formula & symmetry & functional & remark & E_form [eV/atom] \\
\hline
NaGaSeTe & I212121 & DFT (r2SCAN) & - & -0.9 \\
KNaMg2As2 & P4mm & hybrid DFT (HSE06) & - & -0.7 \\
InGa₅Sb₆ & P3m1, #156 & PBEsol+D3(BJ) & doubtful: it includes the strain energy of another functional's geometry & 0.0 \\
AuGaSn & F-43m, #216 & r²SCAN+rVV10 & - & -0.1 \\
LaSCl & Pnma, #62 & SevenNet-l3i5 (machine-learned potential) & - & -2.3 \\
CaAg₃Zn₂ & Cmmm, #65 & vdW-DF2 & - & -0.2 \\
CdZn₂S₃ & P31m, #157 & OFR2 & doubtful: it includes the strain energy of another functional's geometry & -0.8 \\
β-Co2As2O7 & C2/m & hybrid DFT (HSE06) & - & -1.4 \\
ReAlPb & I4mm, #107 & DFT (r2SCAN) & - & 0.3 \\
YZn₂Si & Amm2, #38 & PET-OMat-S (machine-learned potential) & - & -0.4 \\
RuTaO4 & I41md & DFT (PBEsol) & doubtful & -2.0 \\
HgMg₃TeSe₃ & Amm2, #38 & DFT (LDA) & - & -0.9 \\
HfZrZnN & C2/m, #12 & r²SCAN+SOC & doubtful: it includes the strain energy of another functional's geometry & -1.1 \\
V₂SSeTe₂ & R3m, #160 & DFT (LDA) & doubtful: it includes the strain energy of another functional's geometry & -0.6 \\
Ge₂Te₅ & C2/m, #12 & DFT (PBEsol) & - & 0.0 \\
Ba₂NiAgN & P4/mmm, #123 & hybrid DFT (HSE06) & - & -0.3 \\